First-principles data

clean α-Al₂O₃(0001) slab, surface Al atom (bonded to 3 O, and to O of the adsorbate; 0.3 Å above the adsorbate-free surface's top heavy atom) beside intact adsorbed H2O, surface coverage 0.73 nm⁻²
functional: PBEsol ΔSCF on r²SCAN+rVV10 geometries
remark: its calibration, in a metal, may not carry over
BE(Al 2p3/2) relative to E_vac of the surface prior to adsorption (single-line experimental calibration): 78.68 eV